{"formula": "bare monoclinic HfO2(-111)", "case": "surface Hf atom (bonded to 6 O, and to O of the adsorbate; 0.9 Å below the adsorbate-free surface's top heavy atom; one of 3 alike) beside intact adsorbed Mo(CO)6, coverage 0.76 per nm²", "xc": "HSE06 ΔSCF on r2SCAN+rVV10 geometries", "remark": "its lab check passed, but had no case like this; its calibration, in a metal, may not carry over; less sure for a transition metal in a compound", "core-level Hf 4f7/2 binding energy (from the vacuum level of the adsorbate-free surface, calibrated to one measured line) [eV]": 21.63}
{"formula": "α-cristobalite SiO2(101) slab with single (Q3) silanols at a coverage of 4.9 nm⁻²", "case": "Hf atom (in C6H18HfN3OZn; bonded to O and 3 N) of the adsorbed product of the step Zn-O-H* + Hf(NMe2)4 → Zn-O-Hf(NMe2)3* + HNMe2 (earlier: ZnMe2 binds at O-H and loses Me as CH4, then H2O replaces the grafted group's Me with OH, releasing CH4), coverage 0.61 per nm²", "xc": "HSE06 ΔSCF on r2SCAN+rVV10 geometries", "remark": "its lab check passed, but had no case like this; its calibration, in a metal, may not carry over; the product may have lower forms; less sure for a transition metal in a compound", "core-level Hf 4f7/2 binding energy (from the vacuum level of the adsorbate-free surface, calibrated to one measured line) [eV]": 21.05}